trigonal Nb$_{2}$Fe (P-3m1), at 2.5 GPa
functional: LDA
density of states N(E) averaged over approximately E$_{F}$ ± 0.2 eV: 0.802 states/eV per atom

tetragonal Mo$_{2}$TiC$_{3}$ (I4/mmm)
functional: PBEsol
density of states N(E) averaged over approximately E$_{F}$ ± 0.2 eV: 0.449 states/eV per atom
shear modulus (VRH average): 197.4 GPa
E$_{VRH}$: 492.7 GPa
single-crystal elastic constant C11: 595.9 GPa
single-crystal elastic constant C12: 249.6 GPa
single-crystal elastic constant C13: 127.5 GPa

Cu5InTe (P4/mmm)
functional: optB86b-vdW
density of states N(E) averaged over approximately E$_{F}$ ± 0.2 eV: 0.291 states/eV per atom

B2 VRu (Pm-3m)
functional: WC
density of states N(E) averaged over approximately E$_{F}$ ± 0.2 eV: 1.664 states/eV per atom
average v$_{F}$: 3.012 10⁵ m/s

tetragonal V$_{2}$MoCu (P4/mmm)
functional: PBEsol
density of states N(E) averaged over approximately E$_{F}$ ± 0.2 eV: 1.016 states/eV per atom
average v$_{F}$: 2.877 10⁵ m/s
shear modulus (VRH average): 83.15 GPa
E$_{VRH}$: 220.8 GPa
single-crystal elastic constant C11: 315.7 GPa
single-crystal elastic constant C12: 129.5 GPa

tetragonal Rh$_{2}$PtIn (I4/mmm)
functional: r2SCAN
density of states N(E) averaged over approximately E$_{F}$ ± 0.2 eV: 1.269 states/eV per atom
average v$_{F}$: 2.189 10⁵ m/s
intraband plasma frequency ω$_{p}$ (isotropic average): 3.915 eV
ω$_{p}$ (basal plane): 4.064 eV
⟨ρλ⟩ (orientational average): 9.351 10⁻¹⁶ Ω m²
basal-plane ρλ: 8.332 10⁻¹⁶ Ω m²

cubic Mn$_{3}$CrRu$_{4}$ (Im-3m)
functional: AM05
density of states N(E) averaged over approximately E$_{F}$ ± 0.2 eV: 0.863 states/eV per atom
spin polarization P close to the Fermi level: 42.58 %
largest atomic spin magnetic moment: 2.918 μB

TaW2Mo2C5 (P3m1)
functional: WC
density of states N(E) averaged over approximately E$_{F}$ ± 0.2 eV: 0.284 states/eV per atom

cubic MgLu$_{2}$Ag (Fm-3m)
functional: AM05
density of states N(E) averaged over approximately E$_{F}$ ± 0.2 eV: 0.840 states/eV per atom
average v$_{F}$: 3.775 10⁵ m/s

tetragonal Hf$_{2}$TaCN$_{2}$ (I4/mmm)
functional: LDA
density of states N(E) averaged over approximately E$_{F}$ ± 0.2 eV: 0.267 states/eV per atom

B20 rhenium monosilicide
functional: LAK
density of states N(E) averaged over approximately E$_{F}$ ± 0.2 eV: 0.610 states/eV per atom

rhombohedral TaNb$_{4}$ (R-3m), on the lattice of TaMo4
functional: LDA
density of states N(E) averaged over approximately E$_{F}$ ± 0.2 eV: 1.302 states/eV per atom

Fe2In3 (P-3m1)
functional: optB88-vdW
density of states N(E) averaged over approximately E$_{F}$ ± 0.2 eV: 0.524 states/eV per atom
spin polarization P close to the Fermi level: -43.07 %
largest atomic spin magnetic moment: 2.262 μB

BaMg2ZnGa (I4mm)
functional: r2SCAN+D3(BJ)-ATM
density of states N(E) averaged over approximately E$_{F}$ ± 0.2 eV: 0.541 states/eV per atom

monoclinic Cu$_{2}$HgGeSTe$_{2}$Se (Cm)
functional: PBEsol
density of states N(E) averaged over approximately E$_{F}$ ± 0.2 eV: 0.101 states/eV per atom
shear modulus (VRH average): 22.08 GPa
E$_{VRH}$: 59.07 GPa
Poisson's ratio (Hill): 0.337
longitudinal wave velocity of the polycrystalline aggregate: 3.716 km s⁻¹
transverse sound velocity v$_{t}$ of the polycrystalline aggregate: 1.841 km s⁻¹

BaMgAu2Al2 (P-3m1)
functional: r2SCAN
density of states N(E) averaged over approximately E$_{F}$ ± 0.2 eV: 0.392 states/eV per atom
intraband plasma frequency ω$_{p}$ (isotropic average): 5.008 eV
ω$_{p}$ (basal plane): 6.088 eV
⟨ρλ⟩ (orientational average): 16.85 10⁻¹⁶ Ω m²
basal-plane ρλ: 11.47 10⁻¹⁶ Ω m²